Computed values

| compound | symmetry | case | theory | remark | result |
|---|---|---|---|---|---|
| TaNb3Co2Si4 | C2 | - | r2SCAN meta-GGA | - | bulk modulus K 227 GPa |
| NiSe2V2O10 | P-1 | neutral nickel-on-selenium antisite defect (Ni_Se), 30 atoms/cell | DFT (PBEsol) | - | net spin magnetisation per cell 4 μB; maximum local spin moment 1.440 μB |
| InGa4NAs4 | Cm | neutral arsenic vacancy (V_As) (site 4 of 4), 30 atoms/cell | DFT (PBEsol) | doubtful: the moment doesn't fit the electron count, so bands are partly filled on this k-mesh | net spin magnetisation per cell 0.570 μB; maximum local spin moment 0.033 μB |
| Ba5Co5O14 | P-3m1 | substitutional carbon impurity at the oxygen site (C_O) (site 1 of 3), 1/14 substitution | mBEEF | - | net spin magnetisation per cell 11 μB; maximum local spin moment 2.953 μB |
| MgSnN2 | I-42d | (110) surface, 6.8 Å film | MS1 | doubtful: it includes the strain energy of another functional's geometry | surface energy per unit area 1.7 J m-2 |
| TaO | Pm-3m | (110) surface, 6.9 Å thick film | AM05 | doubtful: it includes the strain energy of another functional's geometry | surface energy per unit area 3.0 J m-2 |
| Ca3Cu7Zn2 | C2/m | - | r²SCAN+D4 | - | D(E) averaged from about 0.4 eV below to about 0.4 eV above EF 0.450 states/eV per atom |
| Sr2OTe | Cmcm | - | SevenNet-l3i5 (machine-learned potential) | - | volume 29 A^3/atom |
| In5Ga2P5As2 | Cm | - | r2SCAN meta-GGA | - | a-axis lattice constant 7.147 angstrom; b-axis length 4.126 angstrom; cell length c 23.76 angstrom |
| ScAgF4 | P21/c | (010) surface, 5.2 Å thick film | DFT-LDA | doubtful: it includes the strain energy of another functional's geometry | surface energy per unit area 0.4 J m-2 |
| Hf6NO | R-3 | (10-10) surface, 8.0 Å thick film | r²SCAN+D3(BJ) | - | D(E) averaged from about 0.2 eV below to about 0.2 eV above EF 0.638 states/eV per atom |
| Nb2Ni3Si Laves phase | - | - | DFT (PBEsol) | - | D(E) averaged from about 0.4 eV below to about 0.4 eV above EF 1.258 states/eV per atom |
| ScHf2Rh4Zn | R-3m | substitutional cadmium impurity at the zinc site (Cd_Zn), 1/4 substitution | r2SCAN meta-GGA | - | a-axis lattice constant 4.503 angstrom; cell length c 22.10 angstrom; average bond length at the dopant site (14 nearest neighbors) 2.956 angstrom; relative variation of the volume per atom 0.985 % |
| Cu2SnSiF12 | P-1 | - | SevenNet-l3i5 (machine-learned potential) | - | arithmetic mean of the Voigt and Reuss shear moduli 15.48 GPa; isotropic Young's modulus in the Voigt–Reuss–Hill (VRH) scheme 39.23 GPa; maximum zone-centre vibrational frequency of the computational cell 716.9 1/cm; mixing energy relative to CuSiF6 and CuSnF6 in the P-1 structure 10.06 meV/atom; ν_VRH 0.267; longitudinal wave speed cL in a polycrystal 3.463 km/s |
| NbVMo2 | Fm-3m | (110) surface, 8.8 Å thick film | DFT (PBEsol) | - | surface energy per unit area 2.9 J m-2 |
| TiPt2S2Se4 | P-3m1 | neutral Se vacancy (site 2 of 2), 36-atom cell | r²SCAN+D3(BJ) | - | D(E) averaged from about 0.4 eV below to about 0.4 eV above EF 0.344 states/eV per atom |